Simulation summary

crystal & case & theory & remark & result \\
\hline
bare amorphous HfO2 & recoil ejection of O from the surface, outermost O atom with 2 O-Hf bonds to the surface, 10.46 eV recoil along the outward surface normal, 1.19 nm² cell, 0 K, single trajectory & r2SCAN molecular dynamics & a learned potential made the glass & rise of the O (at 63.8 fs) 3.52 Å \\
bare α-MoO3(010) & recoil ejection of O from the surface, kick along the outward normal to the O atom, which has 1 O-Mo bond to the surface and is outermost, 1.29 nm² cell at 0 K, one trajectory after a recoil of 7.439 eV & r2SCAN molecular dynamics & - & rise of the O (at 6.2 fs) 0.53 Å; rise of the O (at 14.95 fs) 1.05 Å; rise of the O (at 28.15 fs) 1.57 Å; rise of the O (at 45.93 fs) 2.05 Å \\
pristine NiO(100) & recoil ejection of O from the surface, outermost O atom with 5 O-Ni bonds to the surface, 7.579 eV recoil along the outward surface normal, 1.38 nm² cell, 0 K, single trajectory & r2SCAN molecular dynamics & - & rise of the O (at 5.72 fs) 0.54 Å; rise of the O (at 11.86 fs) 1.07 Å; rise of the O (at 17.73 fs) 1.52 Å; rise of the O (at 26.56 fs) 2.04 Å; rise of the O (at 38.09 fs) 2.57 Å; rise of the O (at 49.83 fs) 3.01 Å \\
bare rutile SnO2(110) & recoil ejection of O from the surface, outermost O atom with 2 O-Sn bonds to the surface, 6.169 eV recoil along the outward surface normal, 1.29 nm² cell, 0 K, single trajectory & r2SCAN molecular dynamics & - & rise of the O (at 6.53 fs) 0.53 Å; rise of the O (at 14.99 fs) 1.06 Å; rise of the O (at 26.75 fs) 1.58 Å; rise of the O (at 40.36 fs) 2.02 Å; rise of the O (at 61.36 fs) 2.53 Å \\